{"formula": "isolated neutral Ca–Fe diatomic system", "case": "lowest potential curve found, separated-atom asymptote set to zero", "xc": "scalar-relativistic MP2", "remark": "not checked against measurements", "interaction energy (1.6 Å apart) [eV]": 2.844, "interaction energy (2 Å apart) [eV]": 0.567, "interaction energy (2.2 Å apart) [eV]": 0.043}